When PdNiF6 (LiSbF6 type, R-3) is measured, the saturation moment per atom is 0.177 μB (4.2 K, magnetization vs 1/H). At the r2SCAN0 level, PdNiF₆ (palladium nickel fluoride) in R3̄ (parallel spin configuration) shows a magnetic moment of 0.2 μ_B/atom.
According to HSE06+D3(BJ), NdOAt in P4/nmm has a magnetic moment of 1.0 μ_B/atom.
At the DFT (PBEsol) level, MnRu₂Al₃ intermetallic in P4/mmm shows a magnetic moment of 0.4 μ_B/atom.
According to r2SCAN meta-GGA, Fe₄CoAl₅ intermetallic in P4/mmm has a magnetic moment of 0.3 μ_B/atom.
According to r2SCAN meta-GGA, Fe3Pd3Mn2 in Pmmm (-0.8% biaxial strain in the (001) plane) (remark: not the ground state) has a magnetic moment of 2.3 μ_B/atom.
At the HSE06 hybrid DFT level, NbMn₂Te₆ (niobium manganese telluride) in C2/m (fixed NbTi₂Te₆ cell) shows a magnetic moment of 0.8 μ_B/atom.
At the DFT-LDA level, CoFeBi₂O₈ (cobalt iron bismuth oxide) in Cmmm (remark: doubtful: the run may have ended in a false, metastable or unconverged electronic or spin state) shows a magnetic moment of 0.4 μ_B/atom.
At the optPBE-vdW level, IrMn₂Al₃ intermetallic in P4/mmm shows a magnetic moment of 0.6 μ_B/atom.
According to DFT (PBEsol), BaCr₂GaO₈ (barium chromium gallium oxide) in P3̄ (FM) has a magnetic moment of 0.1 μ_B/atom.
According to SCAN+rVV10, Co5AgAl6 in Cmmm has a magnetic moment of 0.3 μ_B/atom.
At the MS1 level, Cr₂Se₃ (chromium selenide) in P3̄1c shows a magnetic moment of 1.2 μ_B/atom.
According to r2SCANh, SrMnBi₂ intermetallic in I4̄m2 (under 6 GPa pressure) has a magnetic moment of 0.0 μ_B/atom.